Computed values

InAl2GaTeSe3 (Cm) by rev-vdW-DF2 => ΔEf -0.58 eV/atom